| Compound | Theory | Shortest distance across [Å] | Interface dipole [eV] |
|---|---|---|---|
| Im-3m K(100) on Fd-3m Ge(100), fit 3 | r²SCAN+rVV10 | 3.11 | -2.43 |